substitutional N on an O site near the amorphous SiO₂/amorphous InGaZnO₄ interface, 3.0 Å into the amorphous InGaZnO4 from interface 1 by DFT (r2SCAN) (remark: one site in one model; one charge is only metastable; the glass itself may hold the carrier; includes a wider rearrangement of the stack; an unsure charge correction; the same calculation in HSE06 missed its lab check) => transition level above valence band of amorphous InGaZnO4 (+5/+4) 2.32 eV
amorphous GeS2, one HCl molecule, at one cell's bottleneck, centred 2.34 Å from the nearest atom of the undisturbed glass, closest contact H to S 2.69 Å by rev-vdW-DF2 on r2SCAN+rVV10 geometries (remark: not checked against measurements; a learned potential made the glass; for the intact gas, which may also react with the glass; the top is approximate, as no saddle converged) => barrier to permeation (highest point of the easiest path through the glass, relative to the free gas) 0.42 eV, barrier to diffusion (highest point of the easiest path through the glass, relative to the lowest site) 0.89 eV
short-circuited NiAl(001)/Ga₀.₆₇Sc₀.₃₃N(0001)/NiAl(001) capacitor with a wurtzite film and Ni-terminated electrodes, 8 cation planes thick, ordered alloy with zigzag chains of the rarer cation, CsCl-type NiAl strained to fit the film, abrupt single-domain model by LDA on r2SCAN+rVV10 geometries (remark: not checked against measurements) => out-of-plane electric field in the film (negative if it opposes the polarization) -2.2 MV/cm
decomposition of surface-bound CH₃OH to surface-bound CH₂OH and H on Mo(321) with 3.0 coadsorbed (CH₃)₃CN per nm², 1.67 nm² cell by harmonic transition-state theory on r2SCAN+rVV10//rev-vdW-DF2 (remark: the same calculation in rev-vdW-DF2 missed its lab check on clean surfaces' barriers; the layer has a lower arrangement that the search missed; the layer rearranges into a higher form than its reference, and a lower one may exist; the search may have missed a lower arrangement of the layer; any barrier to entering the layer is left out) => log10 of the reaction probability per collision from the gas (300 °C, if the layer doesn't block it) -2.2
AlCpI2 adsorbed on Al/Cu-terminated θ-CuAl2(101) by detailed balance with unit sticking on r2SCAN+rVV10//rev-vdW-DF2 (remark: the same calculation in rev-vdW-DF2 missed its lab check on binding energies) => log10 of the desorption rate constant in s⁻¹ (200 °C) -4.5, log10 of the desorption rate constant in s⁻¹ (300 °C) -0.7, log10 of the desorption rate constant in s⁻¹ (400 °C) 1.9
PtSi (platinum silicide) [Pnma], unsupported 1.68-nm-thick nanosheet with (100) faces, made, 24 atomic layers, both faces Si-terminated and cut 0.96 Å above the next Pt layer, 300 K, current along [001] by PBEsol + non-self-consistent spin-orbit coupling on rescaled r2SCAN geometries (remark: not checked against measurements) => ballistic conductance per width (Fermi level shifted by -0.2 eV) 5.73 G₀/nm, ballistic conductance per width (Fermi level shifted by -0.1 eV) 6.17 G₀/nm, ballistic conductance per width (Fermi level shifted by +0.1 eV) 7.33 G₀/nm, ballistic conductance per width (Fermi level shifted by +0.2 eV) 7.45 G₀/nm
W atom dissolved interstitially in amorphous GeSe, mean over cells' lowest sites by HSE06 on r2SCAN geometries (remark: not checked against measurements; a learned potential made the glass; inside a band) => transition level above valence band (+6/+5) -0.25 eV, transition level above valence band (+5/+3) -0.10 eV
CH₃CHI on MeCp-covered Ru(0001) (MeCp coverage 1.9 nm⁻²), 1.59 nm² cell by rev-vdW-DF2 (remark: an adsorbed state may be short-lived) => shortest bond from adsorbate H to surface Ru 2.00 Å, shortest bond from adsorbate I to surface Ru 2.77 Å, longest C-H bond length within the adsorbate 1.21 Å, C-C bond length within the adsorbate 1.44 Å, C-I bond length within the adsorbate 2.17 Å
cubic diamond (carbon), substitutional Sn neighboring substitutional B, charge 0, C3v symmetry by HSE06 at r2SCAN's lattice => mean distance from B to 3 C neighbours (for the defect's B) 1.533 Å
initially bare TiN(100), after adding 8.4 Cl per nm², one impact of a neutral 25 eV Ar atom, incident along the normal, on a line that passes 1.36 Å from Cl 2.2 Å above the top and 1.01 Å from N 0.3 Å below the top, slab at 0 K by r2SCAN molecular dynamics (remark: not checked against measurements; one trajectory, not a mean) => number of the slab's bonds left broken (between the atoms that remain, after relaxing) 2, number of new bonds in the slab (between the atoms that remain, after relaxing) 2
gaseous Pt(OH)(dmap), name: (1-dimethylamino-2-propoxo)(hydroxo)platinum by ωB97M-V without VV10//ωB97X-D3(BJ) => dipole moment 6.50 D
interstitial H in non-crystalline In-W oxide of metal ratio In:W = 5:1, 165-atom sample no. 2, Fermi level at the conduction band minimum, against ½H2 by DFT (r2SCAN) (remark: a learned potential made the glass; not checked against measurements; includes a lasting rearrangement of the glass) => formation energy at the most stable site (charge -1, as a hydroxyl beside two trapped electrons) -0.17 eV
gaseous WO2Cl2, name: dichlorodioxotungsten by G0W0@ωB97X-D3(BJ)//ωB97X-D3(BJ) (remark: not checked against measurements) => binding energy of occupied level 7 (counted from the highest, with levels of like energy grouped) 14.8 eV, binding energy of occupied level 8 (counted from the highest, with levels of like energy grouped) 14.9 eV, binding energy of occupied level 9 (counted from the highest, with levels of like energy grouped) 15.0 eV, binding energy of occupied level 10 (counted from the highest, with levels of like energy grouped) 15.1 eV, binding energy of occupied level 11 (counted from the highest, with levels of like energy grouped) 15.4 eV, binding energy of occupied level 12 (counted from the highest, with levels of like energy grouped) 25.8 eV
alpha-aluminum oxide, Be incorporated on the Al sublattice, charge 0, C1 but nearly C3 symmetry, local vibrational mode: the only one by HSE06 at r2SCAN's lattice (remark: its lab check passed, but had no case like this; may lie within the host's longitudinal optical band) => harmonic wavenumber 922 cm-1
bare Pt(111), Cl atom (bonded to Mo, and to Pt of the surface; Cl-Mo 2.37 Å, Cl-surface Pt 2.53 Å) of intact adsorbed MoO2Cl2, coverage 0.94 per nm² by RPBE ΔSCF on r2SCAN+rVV10 geometries (remark: its lab check passed, but had no case like this; partly dissociated, with a bond stretched by over 18%) => core-level Cl 2p3/2 binding energy (from the Fermi level, calibrated to one measured line) 198.21 eV
Cu(100) clean surface, reaction NH3 → NH2* + H* (dissociative adsorption), 1.01 nm² cell by rev-vdW-DF2//r2SCAN+rVV10 (remark: r2SCAN+rVV10 missed its lab check on barriers) => activation barrier (from the adsorbed state) 1.43 eV, transition-state energy (relative to the separated reactants) 0.68 eV, reverse barrier 1.00 eV